orthorhombic SrLaCuSi3 (space group No. 69) / DFT-r2SCAN (remark: metallic, and in good metals electrons carry most of the heat) / B/G 1.34 / longitudinal speed of sound 5.78 km/s / transverse sound velocity 3.54 km/s / average sound velocity 3.90 km/s / Debye temperature θ_D 416 K / minimum lattice thermal conductivity κ_min 0.91 W/m·K
orthorhombic YMg5Au2 (space group No. 71) / DFT-r2SCAN / elastic constant C44 19.2 GPa / elastic constant C55 47.4 GPa / elastic constant C66 42.8 GPa
tetragonal Pd5AgBi2 (space group No. 139) / DFT-r2SCAN / mean Pd Bader volume 17.5 Å3 / mean Ag Bader volume 17.0 Å3 / mean Bi Bader volume 20.0 Å3
FeNiPt (space group Amm2) / DFT-HSE06 / theoretical bandgap energy 0.0 eV
Hf2Cr4Ge3C3 (space group C2/c) / DFT-r2SCAN / V/N 13 A^3/atom
Rb2ZrCl8 (space group C2/m) / r2SCAN+rVV10 / unsigned quadrupole coupling constant (QCC) of Zr 8.49 MHz / highest-frequency Zr NQR line 2.49 MHz
tetragonal MgRuSn (space group No. 107) / DFT-HSE06 / theoretical smallest valence-to-conduction band separation at the same k-point 0.96 eV / theoretical E_gap with SO coupling 0.00 eV
tetragonal Sr2Ir4GaSi3 (space group No. 115) / DFT-r2SCAN / width of the hyperbolic region 0.00 eV / average interband dielectric loss factor ε″ over the 800–2500 nm band 35
cubic SrLaPd4 (space group No. 216) / DFT-r2SCAN / optical dielectric constant (real part, 633 nm) -2.6 / absorptive part ε_2 of the complex permittivity for 633 nm light 22
rhombohedral HfV(PO4)3 (space group No. 161) / DFT-HSE06 / theoretical smallest valence-to-conduction band separation at the same k-point 2.63 eV / theoretical E_gap with SO coupling 2.62 eV / theoretical SOC-corrected minimum direct gap 2.63 eV
Bi3Te2S (space group P-3m1) / r2SCAN+rVV10 / 400–700 nm absorption cross section per volume of a sphere in water in the small-particle limit 5.9 μm²/μm³ / 700–1350 nm absorption cross section per volume of a sphere in water in the small-particle limit 1.9 μm²/μm³
orthorhombic BaPtZn3 (space group No. 74) / DFT-r2SCAN / 400–700 nm absorption cross section per volume of a sphere in water in the small-particle limit 20 μm²/μm³ / 700–1350 nm absorption cross section per volume of a sphere in water in the small-particle limit 8.8 μm²/μm³
orthorhombic PdIn3 (space group No. 63) / DFT-r2SCAN / elastic constant C11 81.4 GPa / elastic constant C12 67.2 GPa / elastic constant C13 63.7 GPa / elastic constant C22 122 GPa / elastic constant C23 51.3 GPa / elastic constant C33 106 GPa
orthorhombic Sc3Rh5 (space group No. 65) / DFT-r2SCAN / bulk elastic modulus 169 GPa
tetragonal HfTi2Ta (space group No. 123) / DFT-r2SCAN / reflectance at 450 nm 45 % / reflectance at 550 nm 40 % / reflectance at 633 nm 52 % / reflectance at 650 nm 55 %
tetragonal LaIn2Pb (space group No. 123) / DFT-r2SCAN / ρλ product along the least favorable axis 12.7 ×10⁻¹⁶ Ω m²
monoclinic LaAgSn2Se4 (space group No. 10) / r2SCAN+rVV10 / B/G 2.53 / longitudinal speed of sound 3.77 km/s / transverse sound velocity 1.92 km/s / average sound velocity 2.15 km/s / Debye temperature θ_D 214 K / minimum lattice thermal conductivity κ_min 0.47 W/m·K
TiTa2B6 (space group P6/mmm) / DFT-r2SCAN / shear modulus 243 GPa / E 574 GPa / Poisson ratio 0.18 / density 9.83 g/cm3 / bulk modulus B 299 GPa / universal anisotropy 0.14
Na2SiO2(OH)2·4H2O (space group P-1) / r2SCAN+rVV10 / elastic constant C11 70.7 GPa / elastic constant C12 33.4 GPa / elastic constant C13 29.4 GPa / elastic constant C22 58.3 GPa / elastic constant C23 29.7 GPa / elastic constant C33 51.5 GPa
trigonal Ra3CoTa2O9 (space group No. 164) / r2SCAN+U / unsigned quadrupole coupling constant (QCC) of Ta 224 MHz / highest-frequency Ta NQR line 48.0 MHz
monoclinic Rb2Mg2SeS2 (space group No. 12) / r2SCAN+rVV10 / E(VB) − E(VB−1) 0.74 eV
triclinic C20H22Cl2CuN2O2 (space group No. 2) / r2SCAN+rVV10 / C 2p electron count per atom (filled states) 2.7 / centre of gravity of the occupied C 2p states with respect to the top of the valence band -5.53 eV / O 2p electron count per atom (filled states) 4.7 / centre of gravity of the occupied O 2p states with respect to the top of the valence band -4.19 eV / Cl 3p electron count per atom (filled states) 5.1 / centre of gravity of the occupied Cl 3p states with respect to the top of the valence band -4.23 eV
tetragonal Hf2MnPt (space group No. 123) / DFT-r2SCAN / unscreened Drude plasma frequency ħω_p 4.49 eV / minimum unscreened ħω_p over polarizations 3.60 eV / lowest plasmon frequency 13.75 eV / absorptance averaged over the solar spectrum in the opaque limit 46 % / VLT (10 nm film) 19 % / width of the hyperbolic region 0.00 eV
tetragonal Li4PaO5 (space group No. 87) / DFT-r2SCAN / density of states at the Fermi level with spin-orbit coupling 0.35 per eV per atom
trigonal LaNb7O19 (space group No. 150) / DFT-r2SCAN / theoretical direct-gap volume deformation potential a_V -4.05 eV / bulk modulus B 178 GPa
orthorhombic Mn3TeO8 (space group No. 36) / r2SCAN+U / electron band mass 6.20 m0
monoclinic ZrZnIn (space group No. 12) / DFT-r2SCAN / unscreened Drude plasma frequency ħω_p 3.89 eV / minimum unscreened ħω_p over polarizations 3.25 eV / lowest plasmon frequency 14.07 eV / absorptance averaged over the solar spectrum in the opaque limit 48 % / VLT (10 nm film) 29 % / width of the hyperbolic region 0.00 eV
monoclinic Na2Li2PtO4 (space group No. 12) / DFT-r2SCAN / first-neighbor distance r(Li–O) 1.87 angstrom / first-neighbor distance r(Pt–O) 2.06 angstrom / first-neighbor distance r(Na–O) 2.39 angstrom
C4H18B2P2 (space group P21/c) / r2SCAN+rVV10 / E_hull 86 meV atom⁻¹ / cohesive energy E_c 3.75 eV atom⁻¹ / density 1.05 g/cm3
orthorhombic V5Ru (space group No. 65) / DFT-r2SCAN / total magnetic moment per atom 0.0 μB per atom
monoclinic Ca2IrCu2 (space group No. 15) / DFT-r2SCAN / density of states at the Fermi level with spin-orbit coupling 0.42 per eV per atom / E_coh with spin-orbit coupling 3.88 eV atom⁻¹
tetragonal TiNbMnCo (space group No. 99) / DFT-r2SCAN / unscreened plasma frequency 4.07 eV / rms Fermi velocity ⟨v_F²⟩^(1/2) 3.57 ×10⁵ m/s / λ × ρ_0 11.8 ×10⁻¹⁶ Ω m² / ħω_p,min 4.02 eV / highest plasma frequency ω_p in any direction 4.17 eV / ρλ product along the best axis 11.0 ×10⁻¹⁶ Ω m²